Calculated properties

When the (001) Ag3Al surface (space group C2/c, #15) (7.0 Å film) is calculated with r²SCAN, the average nearest-neighbor distance is 2.782 Å, the slab thickness between the outermost nuclei is 4.964 Å and the minimum interatomic distance is 2.737 Å. We ran GGA-PBEsol on the (100) VRhAs surface (space group Pnma, #62) (6.0 Å film) and found that its average nearest-neighbor distance is 2.387 Å, its slab thickness between the outermost nuclei is 4.700 Å and its minimum interatomic distance is 2.328 Å. We ran GGA-PBEsol on the (001) surface of Au4Cu4Sn (space group I4/m) (6.5 Å film) and found that its average nearest-neighbor distance is 2.539 Å, its slab thickness between the outermost nuclei is 4.417 Å and its minimum interatomic distance is 2.418 Å. When the (100) ScZr2Zn5 surface (space group I4/mmm, #139) (4.4 Å film) is calculated with r²SCAN, the average nearest-neighbor distance is 2.695 Å, the slab thickness between the outermost nuclei is 2.612 Å and the minimum interatomic distance is 2.688 Å. When the (100) AgGaS2 surface (space group Pmn2_1, #31) (5.8 Å film) is calculated with HSE, the average nearest-neighbor distance is 2.275 Å, the slab thickness between the outermost nuclei is 4.679 Å and the minimum interatomic distance is 2.146 Å. When the (10-10) surface of RhCu5 (space group R32) (6.4 Å film) is calculated with r²SCAN, the average nearest-neighbor distance is 2.461 Å, the slab thickness between the outermost nuclei is 5.059 Å and the minimum interatomic distance is 2.423 Å. When a sheet of Sn4PtS10 (space group C2/m) (2 layers) is calculated with r²SCAN+D3(BJ), the average nearest-neighbor distance is 2.503 Å, the separation of the outermost nuclei along the surface normal is 8.898 Å and the mean interlayer spacing ⟨d⟩ is 5.870 Å. We ran r²SCAN on the (110) Sr3In4Ge2 surface (space group C2/m, #12) (17.2 Å film) and found that its average nearest-neighbor distance is 2.902 Å, its slab thickness between the outermost nuclei is 15.96 Å and its minimum interatomic distance is 2.604 Å. When the (100) Cd4AsSe2I surface (space group I-42m, #121) (9.3 Å film) is calculated with HSE, the average nearest-neighbor distance is 2.582 Å, the slab thickness between the outermost nuclei is 7.287 Å and the minimum interatomic distance is 2.458 Å. When the (100) CaPdBN surface (space group P4/nmm, #129) (13.1 Å film) is calculated with r²SCAN, the average nearest-neighbor distance is 1.831 Å, the slab thickness between the outermost nuclei is 11.36 Å and the minimum interatomic distance is 1.329 Å. We ran r²SCAN on the (010) Y2CuAl3 surface (space group Cm, #8) (8.9 Å film) and found that its average nearest-neighbor distance is 2.690 Å, its slab thickness between the outermost nuclei is 6.955 Å and its minimum interatomic distance is 2.458 Å. We ran r²SCAN on the (001) MgScPt surface (space group Pnma, #62) (12.4 Å film) and found that its average nearest-neighbor distance is 2.665 Å, its slab thickness between the outermost nuclei is 10.80 Å and its minimum interatomic distance is 2.595 Å. When the (11-20) In3GaPSb3 surface (space group R3m, #160) (6.6 Å film) is calculated with r²SCAN, the average nearest-neighbor distance is 2.657 Å, the slab thickness between the outermost nuclei is 5.237 Å and the minimum interatomic distance is 2.520 Å. When the (110) surface of Sc3TiIr4 (space group P4/mmm) (6.6 Å film) is calculated with r²SCAN, the average nearest-neighbor distance is 2.676 Å, the slab thickness between the outermost nuclei is 4.711 Å and the minimum interatomic distance is 2.529 Å. When the (100) surface of SrCa2Zn2 (space group Cmmm) (6.6 Å film) is calculated with r²SCAN, the average nearest-neighbor distance is 2.929 Å, the slab thickness between the outermost nuclei is 5.407 Å and the minimum interatomic distance is 2.569 Å. When the (100) ScZrTiAl surface (space group P4/nmm, #129) (6.2 Å film) is calculated with r²SCAN, the average nearest-neighbor distance is 2.878 Å, the slab thickness between the outermost nuclei is 4.500 Å and the minimum interatomic distance is 2.755 Å. We ran r²SCAN on the (110) ZrPd5In4 surface (space group P4/mmm, #123) (7.1 Å film) and found that its average nearest-neighbor distance is 2.770 Å, its slab thickness between the outermost nuclei is 5.107 Å and its minimum interatomic distance is 2.692 Å. We ran r²SCAN on the (110) Y4AuAl3 surface (space group P4/mmm, #123) (10.1 Å film) and found that its average nearest-neighbor distance is 3.038 Å, its slab thickness between the outermost nuclei is 8.140 Å and its minimum interatomic distance is 2.923 Å. We ran HSE on the (100) In2AlPAs2 surface (space group I-4m2, #119) (4.2 Å film) and found that its average nearest-neighbor distance is 2.453 Å, its slab thickness between the outermost nuclei is 3.401 Å and its minimum interatomic distance is 2.393 Å. We ran r²SCAN on the (001) TiMoSi surface (space group Pnma, #62) (8.0 Å film) and found that its average nearest-neighbor distance is 2.514 Å, its slab thickness between the outermost nuclei is 6.355 Å and its minimum interatomic distance is 2.474 Å. We ran GGA-PBEsol on the (010) surface of MnFe4 (space group Fmmm) (3.9 Å film) (remark: doubtful) and found that its average nearest-neighbor distance is 2.342 Å, its slab thickness between the outermost nuclei is 1.987 Å and its minimum interatomic distance is 2.160 Å. We ran HSE on the (001) surface of NaIn2I3 (space group Immm) (14.3 Å film) and found that its average nearest-neighbor distance is 3.280 Å, its slab thickness between the outermost nuclei is 12.14 Å and its minimum interatomic distance is 3.112 Å. We ran HSE on the (11-20) SrPb2Te3 surface (space group P-3m1, #164) (11.5 Å film) and found that its average nearest-neighbor distance is 3.159 Å, its slab thickness between the outermost nuclei is 9.365 Å and its minimum interatomic distance is 3.065 Å. We ran GGA-PBEsol on the (001) AmI2 surface (space group P2_1/c, #14) (7.6 Å film) and found that its average nearest-neighbor distance is 3.037 Å, its slab thickness between the outermost nuclei is 6.974 Å and its minimum interatomic distance is 2.944 Å. We ran r²SCAN on the (001) Y2Ge3 surface (space group Immm, #71) (12.5 Å film) and found that its average nearest-neighbor distance is 2.795 Å, its slab thickness between the outermost nuclei is 11.57 Å and its minimum interatomic distance is 2.545 Å. We ran r²SCAN on the (100) surface of Rh8Pd (space group I4/mmm) (8.0 Å film) and found that its average nearest-neighbor distance is 2.573 Å, its slab thickness between the outermost nuclei is 6.463 Å and its minimum interatomic distance is 2.523 Å. When the (001) W3GaAl3Ge2 surface (space group C2, #5) (13.3 Å film) is calculated with r²SCAN, the average nearest-neighbor distance is 2.602 Å, the slab thickness between the outermost nuclei is 11.66 Å and the minimum interatomic distance is 2.577 Å. We ran r²SCAN+rVV10 on a two-dimensional structure of Cr2PdTe6 (space group P-31m, #162) (1 layer) and found that its average nearest-neighbor distance is 2.697 Å, its separation of the outermost nuclei along the surface normal is 3.307 Å and its lattice parameter a is 6.404 Å. When the (100) KNa4I5 surface (space group Immm, #71) (4.6 Å film) is calculated with HSE, the average nearest-neighbor distance is 3.035 Å, the slab thickness between the outermost nuclei is 2.761 Å and the minimum interatomic distance is 2.985 Å. When the (100) surface of Ca3N2 (space group C2/m) (19.4 Å film) is calculated with HSE, the average nearest-neighbor distance is 2.378 Å, the slab thickness between the outermost nuclei is 18.39 Å and the minimum interatomic distance is 2.306 Å. We ran r²SCAN on the (010) TiW3 surface (space group Immm, #71) (4.4 Å film) and found that its average nearest-neighbor distance is 2.604 Å, its slab thickness between the outermost nuclei is 2.415 Å and its minimum interatomic distance is 2.530 Å. We ran r²SCAN on the (110) surface of Nb2MoZn (space group P4/mmm) (4.6 Å film) and found that its average nearest-neighbor distance is 2.607 Å, its slab thickness between the outermost nuclei is 2.981 Å and its minimum interatomic distance is 2.536 Å.